Simulation summary

HSE06 ΔSCF on r²SCAN+rVV10 geometries predicts that an F atom (bonded to Mo; F-Mo 1.83 Å; one of 3 alike) of intact adsorbed MoF6 on bare (0001) surface of α-Al2O3 (surface coverage 0.73 nm⁻²) (remark: not checked against measurements; partly dissociated, with a bond stretched by over 18%; at best metastable, as a reacted form is lower; a bond of the surface opens; less sure, as electrons probably drifted into a level that the hole pulls down) has a F 1s binding energy shift relative to F bonded to Mo in gas-phase MoF6 of -2.53 eV.
RPBE//r²SCAN+rVV10 predicts that the reaction N-H* + WF6 → N-WF5* + HF (first ligand exchange) on AlN(10-10), outermost Al atoms each bonded to one NH2, outermost N atoms each bonded to one H (0.93 nm² supercell) (remark: not checked against measurements; other bonds change too) has an E_ads of the unreacted molecule (negative = bound) of 0.10 eV, a reaction energy from separated reactants to separated products of -0.16 eV, a ΔE_rxn from the separated reactants to the adsorbed products, prior to desorption of -0.17 eV and a product desorption energy of 0.01 eV.